Computed values

crystal; space group; system; theory; calculated direct band gap [eV]
marcasite-type RuAs2; Pnnm; on the r2SCAN structure; HISS; 1.80